Simulation summary

Task: estimate the DFT (PBEsol) result for Ba2SiGe3 in Imm2.
Answer: avg. distance from Si to its 3 NNs 2.529 angstrom

Task: estimate the DFT (PBEsol) result for Ba2Si3Ge in Imm2.
Answer: avg. distance from Si to its 3 NNs 2.509 angstrom

Task: estimate the DFT (PBEsol) result for SrEuSi3Ge in Imm2.
Answer: avg. distance from Si to its 3 NNs 2.393 angstrom